Relaxed structures from a DFT study of Mo substituting for Cu at the coincidence interface of Al-terminated θ-CuAl2(001) with O-terminated α-quartz SiO2(0001)

They can include metastable forms and reference structures, such as a clean host or a free molecule. Learned potentials proposed many of the starting structures, and made any amorphous part.

A periodic cell (Al60Cu29MoO60Si25), relaxed in r2SCAN with the first 33 atoms held:
175
Lattice="6.0007 6.0007 0 -12.0015 6.0007 0 0.1169 0.6609 22.6178" pbc="T T T"
Al 0.619 3.66 0.053
Al -5.55 5.508 0.087
Al 3.239 3.536 0.199
Al -7.924 4.222 0.271
Cu -5.971 8.107 0.367
Cu 0.267 1.267 0.821
Al 4.254 6.035 0.824
Al -0.19 6.169 0.822
Cu -5.81 2.96 0.87
Al -7.875 6.956 1.012
Cu -3.74 4.125 1.244
Al -4.161 9.247 1.242
Si 0.973 8.276 19.82
Si -8.948 5.575 20.029
Si -3.844 6.82 20.084
Si -0.735 3.488 20.204
Si -7.188 10.127 20.227
O -0.461 8.734 20.315
O -10.153 6.341 20.795
O -2.442 6.659 20.939
O -5.091 6.608 21.023
O 2.003 7.923 21.016
O -8.457 9.69 21.11
O -2.273 10.514 21.092
O 0.512 3.317 21.195
O -2.027 3.926 21.155
Al -1.923 8.589 21.187
O -5.868 10.186 21.176
Cu -9.641 8.009 22.038
Al -5.25 11.638 22.083
Al -3.192 2.905 22.272
Al -2.028 5.475 22.258
Cu 2.129 6.307 22.436
Cu -2.008 7.811 1.097
Cu -9.881 5.672 1.363
Cu -1.192 3.631 1.731
Cu -4.23 6.775 1.752
Cu 1.876 7.002 1.864
Cu -7.191 9.732 1.96
Al -2.276 5.682 2.879
Al -0.415 1.659 3.13
Al 2.683 2.88 3.129
Al -5.235 4.776 3.078
Al 0.747 4.808 3.066
Al -6.195 7.736 3.085
Al -0.267 7.739 3.161
Al -3.3 2.821 3.298
Al 3.677 5.698 3.347
Al -8.175 5.78 3.26
Al -3.03 8.602 3.346
Al -5.116 10.55 3.353
Cu -10.289 6.755 4.133
Cu -7.146 3.788 4.209
Cu -1.239 3.758 4.244
Cu -4.203 6.741 4.287
Cu 1.701 6.766 4.409
Cu -7.228 9.739 4.419
Al -6.285 5.915 5.346
Al 0.778 2.736 5.351
Al -3.316 4.691 5.399
Al -8.295 7.784 5.438
Al -0.311 5.753 5.517
Al 5.686 5.829 5.548
Al -3.327 10.714 5.46
Al -2.282 1.682 5.604
Al 2.713 4.698 5.613
Al -2.057 7.697 5.621
Al -5.21 8.793 5.567
Al 0.742 8.769 5.66
Cu -1.327 3.712 6.65
Cu -7.313 3.941 6.58
Cu -10.261 6.753 6.683
Cu -4.234 6.814 6.68
Cu -7.266 9.731 6.896
Cu 1.644 6.668 6.976
Al -8.005 6.053 7.478
Al 0.987 4.179 7.588
Al -5.227 4.892 7.661
Al -2.332 5.796 7.819
Al -5.157 10.602 7.834
Al -3.389 2.907 7.917
Al -3.123 8.651 7.918
Al -0.16 1.677 7.983
Al 3.885 5.819 8.024
Al -6.099 7.865 8.108
Al -9.114 8.527 8.273
Mo -0.279 8.645 8.459
Cu -1.197 3.861 9.03
Al 0.001 6.14 8.952
Cu -9.882 6.2 9.072
Cu -4.201 6.731 9.266
Cu 2.19 7.02 9.412
Cu -7.165 9.806 9.472
Al -2.118 10.295 9.735
Al -7.796 6.898 10.115
Al -5.694 5.018 10.219
Al -2.058 7.619 10.304
Al 0.785 3.891 10.4
Al -5.384 11.056 10.596
Al -2.258 2.439 10.663
Al 0.708 8.331 10.656
Al -5.461 8.136 10.81
Al 3.458 5.555 10.871
Al -10.239 7.64 10.969
Al -1.591 5.195 11.101
O -2.292 9.293 11.363
O -4.764 9.663 11.641
O -5.205 3.848 11.694
O 4.325 7.079 11.766
O -8.624 7.417 11.77
O -2.614 3.879 11.941
O 0.001 4.804 11.927
O -11.237 6.386 11.923
O 2.525 5.283 12.336
O -6.14 7.586 12.359
Si -3.404 9.483 12.545
Si -4.005 4.103 12.784
Si -0.501 0.801 12.873
Si 1.096 5.354 13.015
Si -7.59 7.774 12.992
O -4.158 5.612 13.279
O -3.371 8.136 13.419
O 0.591 6.846 13.497
O -7.911 9.259 13.545
O -3.308 10.764 13.506
O -0.185 2.16 13.642
O 5.233 5.593 13.888
O -4.098 3.045 13.982
O -7.842 6.783 14.242
O 1.085 4.373 14.302
Si -3.731 6.816 14.267
Si -7.324 10.274 14.65
Si 1.092 7.834 14.698
Si 0.117 3.206 14.835
Si -8.719 5.56 14.795
O -2.415 6.303 15.047
O -1.274 3.891 15.267
O -4.915 7.137 15.303
O -6.144 9.491 15.442
O -7.771 4.53 15.565
O 2.089 6.985 15.616
O -0.114 8.479 15.559
O 3.576 4.751 15.714
O -9.891 6.121 15.768
O 0.824 2.429 16.04
Si -1.903 5.15 16.062
Si -5.594 8.223 16.287
Si -0.841 9.599 16.48
Si 2.792 5.876 16.563
Si -10.451 7.227 16.833
O -3.143 4.508 16.86
O -0.79 5.877 16.968
O -6.734 7.43 17.111
O -5.748 4.541 17.203
O -4.461 8.803 17.277
O 1.676 5.09 17.443
O 3.838 6.731 17.436
O -1.84 8.906 17.564
O -9.241 7.874 17.69
O -11.566 6.576 17.809
Si -4.318 4.633 17.951
Si 0.318 5.668 18.132
Si -3.275 9.219 18.249
Si -7.755 7.763 18.332
Si 5.002 6.779 18.55
O -4.044 6.063 18.678
O -3.413 10.754 18.703
O 0.766 7.055 18.781
O -4.243 3.458 19.022
O -7.14 9.117 18.955
O -0.387 4.701 19.197
O -1.065 2.189 19.322
O -7.831 6.629 19.488
O 4.703 5.626 19.621
O -3.399 8.394 19.683

A slab (Al60Cu29MoO60Si25, net moment 1.7 μB), relaxed in r2SCAN with the first 33 atoms held:
175
Lattice="6.0007 6.0007 0 -12.0015 6.0007 0 0 0 34.44" pbc="T T F"
Si 0.973 8.276 14.96
Si -8.948 5.575 15.169
Si -3.844 6.82 15.224
Si -0.735 3.488 15.343
Si -7.188 10.127 15.366
O -0.461 8.734 15.455
O -10.153 6.341 15.935
O -2.442 6.659 16.078
O 3.544 3.689 16.25
O -8.274 4.513 16.232
O -5.091 6.608 16.162
O 2.003 7.923 16.155
O 0.512 3.317 16.334
O -2.027 3.926 16.295
Al -1.923 8.589 16.326
O -5.868 10.186 16.315
Al -11.251 5.637 17.222
Cu -9.641 8.009 17.177
Al -3.192 2.905 17.411
Al -2.028 5.475 17.397
Cu 2.129 6.307 17.576
Al 0.736 4.32 17.81
Al -5.433 6.169 17.845
Al 3.356 4.197 17.956
Al -7.807 4.883 18.028
Cu -5.854 8.768 18.124
Cu 0.384 1.928 18.578
Cu -5.693 3.621 18.627
Al 4.371 6.695 18.581
Al -0.073 6.829 18.58
Al -7.758 7.617 18.769
Cu -3.624 4.786 19.001
Al -4.044 9.908 18.999
O -8.611 7.805 6.534
O -3.51 9.717 6.498
O -0.244 0.709 6.581
O -3.262 3.982 6.57
O 1.521 5.708 6.673
O -10.895 6.535 7.425
O -6.271 7.825 7.61
O -2.172 4.121 7.754
O 2.655 5.833 7.813
Si -4.08 9.252 7.902
Si -7.913 7.768 7.986
Si -3.756 4.032 8.111
O -5.757 9.1 8.076
Si -0.339 0.586 8.19
Si 1.129 5.42 8.215
O -3.464 7.803 8.325
O -4.458 5.33 8.74
O -4.363 2.747 8.826
O 0.848 3.96 8.787
O -8.245 6.42 8.812
O 5.195 5.302 8.976
O -8.244 8.999 8.994
O -0.696 1.845 9.114
O 0.282 6.509 9.063
O -3.825 10.293 9.144
Si -3.899 6.705 9.398
Si -0.032 3.113 9.841
Si -7.516 10.154 9.834
Si -8.956 5.436 9.856
Si 0.892 7.781 9.873
O -2.597 6.332 10.287
O -1.208 4.043 10.413
O -5.058 7.267 10.376
O -7.795 4.746 10.745
O 3.326 4.904 10.687
O -0.262 8.586 10.655
O -9.934 6.249 10.878
O 1.957 7.194 10.932
O -6.46 9.522 10.893
O 0.885 2.592 11.071
Si -1.941 5.213 11.226
Si -5.69 8.24 11.475
Si -6.91 3.724 11.588
Si 2.691 5.97 11.691
Si -10.467 7.371 11.904
O -3.111 4.446 12.043
O -0.893 5.981 12.187
O -5.743 4.556 12.349
O -6.727 7.335 12.337
O -4.515 8.786 12.453
O 1.598 5.122 12.558
O 3.799 6.694 12.61
O -1.881 9.015 12.703
O -9.255 7.944 12.833
O 0.41 0.739 12.902
Si -4.316 4.62 13.085
Si 0.263 5.692 13.27
Si -3.32 9.239 13.384
Si -7.781 7.762 13.475
Si -1.009 0.797 13.673
O -4.027 6.045 13.836
O -9.489 4.761 13.883
O 0.762 7.032 13.979
O -7.146 9.104 14.12
O -4.253 3.467 14.192
O -0.399 4.699 14.349
O -1.114 2.176 14.516
O -7.86 6.65 14.662
O 4.764 5.63 14.765
O -3.394 8.397 14.838
Cu -1.887 8.472 18.869
Cu -9.753 6.346 19.211
Cu -1.042 4.269 19.5
Cu -4.083 7.391 19.548
Cu 2.031 7.721 19.57
Cu -7.008 10.355 19.683
Al -2.121 6.305 20.643
Al 0.958 5.417 20.726
Al -6.006 8.336 20.849
Al -0.195 2.286 20.885
Al 2.874 3.498 20.908
Al -5.138 5.418 20.866
Al -0.118 8.402 20.881
Al -3.116 3.524 21.035
Al 3.904 6.278 21.062
Al -7.938 6.362 21.083
Al -2.873 9.204 21.118
Al -4.883 11.133 21.164
Cu -10.083 7.364 21.853
Cu -1.017 4.387 22.001
Cu 1.914 7.393 21.992
Cu -6.995 4.362 22.132
Cu -4.045 7.314 22.132
Cu -7.011 10.303 22.121
Al -1.983 2.313 23.232
Al 1.003 3.38 23.176
Al -0.089 6.395 23.203
Al -8.03 8.282 23.225
Al -0.094 0.386 23.259
Al -4.979 3.445 23.301
Al 2.895 5.24 23.299
Al -9.075 5.267 23.34
Al -3.029 5.34 23.255
Al -6.08 6.397 23.359
Al -1.963 8.284 23.428
Al -4.986 9.339 23.354
Cu -1.033 4.361 24.431
Cu 1.983 7.323 24.359
Cu -10.071 7.351 24.379
Cu -4.034 7.325 24.545
Cu -7.014 10.289 24.514
Cu -7.028 4.355 24.585
Al 1 5.295 25.547
Al -0.095 2.303 25.57
Al -3.068 3.355 25.558
Al 2.913 3.37 25.579
Al -8.027 6.433 25.629
Al 4.028 6.386 25.577
Al -0.023 8.297 25.625
Al -4.983 11.324 25.642
Al -1.992 6.348 25.731
Al -4.992 5.306 25.763
Al -6.035 8.302 25.824
Al -3.063 9.352 25.791
Cu 2.004 7.299 26.761
Cu -1.034 4.303 26.918
Cu -10.11 7.376 26.856
Cu -7.008 4.32 27.044
Cu -7.023 10.374 26.975
Mo -3.99 7.282 27.191
Al 1.076 3.463 27.826
Al -0.195 0.499 27.87
Al 2.922 5.322 27.863
Al -8.155 8.37 27.949
Al -2.123 2.347 27.959
Al -3.243 4.981 28.038
Al 0.179 6.214 28.004
Al -4.793 9.593 28.022
Al -5.122 3.004 28.127
Al -8.951 5.558 28.067
Al -6.24 6.502 28.065
Al -1.767 8.13 28.07

A slab (Al60Cu29MoO60Si25, net moment 1.7 μB), relaxed in r2SCAN with the first 33 atoms held:
175
Lattice="6.0007 6.0007 0 -12.0015 6.0007 0 0 0 34.44" pbc="T T F"
Si 0.973 8.276 14.96
Si -8.948 5.575 15.169
Si -3.844 6.82 15.224
Si -0.735 3.488 15.343
Si -7.188 10.127 15.366
O -0.461 8.734 15.455
O -10.153 6.341 15.935
O -2.442 6.659 16.078
O 3.544 3.689 16.25
O -8.274 4.513 16.232
O -5.091 6.608 16.162
O 2.003 7.923 16.155
O 0.512 3.317 16.334
O -2.027 3.926 16.295
Al -1.923 8.589 16.326
O -5.868 10.186 16.315
Al -11.251 5.637 17.222
Cu -9.641 8.009 17.177
Al -3.192 2.905 17.411
Al -2.028 5.475 17.397
Cu 2.129 6.307 17.576
Al 0.736 4.32 17.81
Al -5.433 6.169 17.845
Al 3.356 4.197 17.956
Al -7.807 4.883 18.028
Cu -5.854 8.768 18.124
Cu 0.384 1.928 18.578
Cu -5.693 3.621 18.627
Al 4.371 6.695 18.581
Al -0.073 6.829 18.58
Al -7.758 7.617 18.769
Cu -3.624 4.786 19.001
Al -4.044 9.908 18.999
O -8.608 7.8 6.535
O -3.501 9.713 6.499
O -0.246 0.675 6.574
O -3.265 3.97 6.569
O 1.546 5.704 6.672
O -10.894 6.51 7.413
O -6.265 7.832 7.606
O -2.164 4.128 7.739
O 2.671 5.835 7.819
Si -4.074 9.255 7.904
Si -7.906 7.769 7.985
Si -3.743 4.032 8.113
O -5.751 9.104 8.078
Si -0.333 0.577 8.185
Si 1.142 5.426 8.214
O -3.458 7.806 8.331
O -4.449 5.331 8.736
O 0.859 3.971 8.794
O -8.236 6.423 8.814
O -4.331 2.75 8.852
O 5.201 5.307 8.995
O 0.29 6.521 9.049
O -8.239 9.001 8.99
O -0.681 1.85 9.092
O -3.818 10.296 9.144
Si -3.895 6.704 9.4
Si -0.029 3.115 9.835
Si -7.514 10.152 9.839
Si -8.95 5.439 9.857
Si 0.898 7.782 9.877
O -2.595 6.33 10.293
O -1.214 4.038 10.399
O -5.057 7.263 10.376
O -0.261 8.588 10.649
O 3.325 4.895 10.692
O -7.793 4.75 10.751
O -9.931 6.254 10.875
O 1.945 7.178 10.945
O -6.459 9.517 10.897
O 0.879 2.592 11.072
Si -1.936 5.207 11.224
Si -5.686 8.235 11.476
Si -6.906 3.725 11.588
Si 2.695 5.962 11.699
Si -10.465 7.373 11.903
O -3.099 4.442 12.051
O -0.876 5.969 12.176
O -5.734 4.553 12.344
O -6.721 7.331 12.341
O -4.508 8.783 12.451
O 1.612 5.113 12.58
O 3.809 6.693 12.604
O -1.875 9.015 12.703
O -9.25 7.948 12.828
O 0.418 0.74 12.906
Si -4.31 4.619 13.086
Si 0.27 5.688 13.273
Si -3.316 9.239 13.383
Si -7.779 7.762 13.475
Si -1.004 0.797 13.672
O -4.025 6.045 13.836
O -9.486 4.76 13.882
O 0.761 7.035 13.976
O -7.144 9.104 14.12
O -4.251 3.468 14.195
O -0.402 4.703 14.354
O -1.113 2.177 14.514
O -7.861 6.651 14.663
O 4.765 5.63 14.765
O -3.392 8.397 14.838
Cu -1.882 8.473 18.87
Cu -9.747 6.335 19.157
Cu -1.024 4.268 19.51
Cu -4.095 7.407 19.538
Cu 2.048 7.71 19.574
Cu -7.02 10.36 19.709
Al -2.112 6.311 20.616
Al 0.978 5.424 20.741
Al -0.122 2.312 20.915
Al -5.121 5.412 20.861
Al -6.028 8.34 20.872
Al -0.104 8.409 20.878
Al -3.083 3.522 21.027
Al 2.899 3.496 20.97
Al 3.966 6.314 21.1
Al -7.979 6.39 21.08
Al -2.88 9.239 21.115
Al -4.889 11.191 21.159
Cu -0.994 4.399 22.013
Cu -10.062 7.379 22.006
Cu 1.945 7.409 21.997
Cu -6.996 4.388 22.109
Cu -4.038 7.327 22.072
Cu -6.993 10.323 22.159
Al 1.03 3.388 23.248
Al -3.009 5.344 23.23
Al -0.057 6.407 23.196
Al -0.067 0.4 23.331
Al -1.948 2.319 23.26
Al -4.976 3.464 23.267
Al 2.906 5.269 23.34
Al -6.084 6.429 23.324
Al -8.016 8.313 23.303
Al -9.062 5.331 23.365
Al -1.935 8.302 23.378
Al -4.961 9.387 23.353
Cu -0.978 4.351 24.443
Cu 1.972 7.391 24.367
Cu -7.034 4.391 24.547
Cu -3.996 7.332 24.469
Cu -10.036 7.359 24.513
Cu -7.016 10.33 24.574
Al -3.03 3.422 25.561
Al -4.967 5.297 25.627
Al 1.035 5.37 25.58
Al -1.927 6.385 25.611
Al 3.995 6.398 25.617
Al -0.059 8.303 25.598
Al -0.034 2.342 25.726
Al 2.93 3.364 25.739
Al -6.033 8.293 25.689
Al -3.083 9.384 25.696
Al -8.031 6.388 25.814
Al -5.005 11.362 25.753
Cu 1.977 7.414 26.775
Cu -0.984 4.385 26.935
Cu -3.941 7.32 26.912
Cu -7.047 4.318 27.02
Cu -7.049 10.377 27.031
Mo -10.061 7.389 27.194
Al -3.101 5.225 27.849
Al -4.959 3.394 27.878
Al -1.765 8.112 27.868
Al -2.154 2.445 27.975
Al 1.216 3.672 28.048
Al -9.321 5.063 28.028
Al 0.179 6.287 28.039
Al -5.947 6.358 27.968
Al -0.248 0.508 28.088
Al 3.087 5.69 28.12
Al -7.859 8.252 28.09
Al -5.17 9.092 28.157
